{"formula": "low-density amorphous InGaZnO₄ (5.24 g/cm³)", "case": "Zn atom (neighbours O at 1.98, 1.99 and 2.01 Å; H at 1.73 Å; nearest metal Ga at 3.13 Å; 1.73 Å from the defect) at interstitial H (charge -1; as H on metal; nearest metals Zn at 1.7 Å, Zn at 1.8 Å, Zn at 3.5 Å, Ga at 3.6 Å and In at 3.7 Å)", "xc": "LAK ΔSCF on r2SCAN geometries", "remark": "not checked against measurements; a learned potential made the glass; usually not the lowest form at this charge; includes a lasting rearrangement of the glass; without the cell's charged background, about 0.2 eV higher per unit of positive charge", "Zn 2p chemical shift in binding energy, referenced to the average of all Zn sites in the defect-free film [eV]": -0.56}